Computed values

## Sc3P2 (Pnma)
r2SCAN+rVV10 results
net magnetization: 0.00 μ_B/atom

## Mg5Sn2 (P42/mnm)
r2SCAN+rVV10 results
net magnetization: 0.00 μ_B/atom

## Hf2NbTc3 (P4/mmm)
vdW-DF3-opt2 results
net magnetization: 0.00 μ_B/atom

## Sr2Cu2ZnO2S2 (I4/mmm)
r2SCAN+rVV10 results
net magnetization: 0.00 μ_B/atom

## LaNi2In2 (C2/m)
DFT-r2SCAN results
net magnetization: 0.00 μ_B/atom

## rock-salt BaTe (Fm-3m)
r2SCAN+rVV10 results
net magnetization: 0.00 μ_B/atom

## Li3BaSn2 (C2/m)
DFT-r2SCAN results
net magnetization: 0.00 μ_B/atom

## SrBiO2I (Cmcm)
rev-vdW-DF2 results
net magnetization: 0.00 μ_B/atom

## Sr3Pd2As3 (Cmcm)
DFT-r2SCAN results
net magnetization: 0.00 μ_B/atom

## LiFeGe2O6 (C2/c)
r2SCAN+U results
net magnetization: 0.00 μ_B/atom

## cubic AlAs
DFT-PBEsol results
net magnetization: 0.00 μ_B/atom

## RhPd2Be3 (P4/mmm)
DFT-r2SCAN results
net magnetization: 0.00 μ_B/atom